We ran r2SCAN+rVV10 on Ge4Sb3TeTi4 in P4/nmm, #129 and found that its E_form is -0.5 eV per atom.
We ran r2SCAN on Y2Ge2O7 in P41212 and found that its ρ is 5.02 g/cc, its energy relative to competing phases is 8 meV per atom and its atomisation energy per atom is 6.11 eV per atom.
We ran PBEsol on N8Sc4WZr3 in R-3m, #166 and found that its ρ is 6.99 g/cc, its energy relative to competing phases is 39 meV per atom and its DOS at EF is 0.28 per eV per atom.
We ran r2SCAN on the (10-13) surface of ZnAl2 in P-3m1 and found that its E_vac − EF is 4.2 eV.
When NaS4SiSr4 in P-42_1m, #113 is calculated with r2SCAN, the E_form is -2.0 eV per atom.
We ran r2SCAN on He(i) in NiP6Ru in C2/m, #12 and found that its E_bind (single He interstitial) is -0.17 eV, its ΔV on adding one He atom is 0.8 Å3 and its ΔM_tot of the cell on adding one He atom is 0.00 Bohr magnetons.
We ran a learned potential, on a structure that the potential relaxed and DFT didn't on F6LiV in P312, #149 and found that its volume after relaxation with a machine-learning interatomic potential instead of DFT is 12.81 Å^3/atom, its ΔEf with both energy and relaxation from an ML potential instead of DFT is -2.744 eV per atom and its machine-learned force field energy above the hull of competing phases (MLFF-optimised geometry, not optimised by DFT) is 58 meV per atom.
We ran r2SCAN on AgSr4Te5 in P3m1, #156 and found that its E_form is -1.5 eV per atom.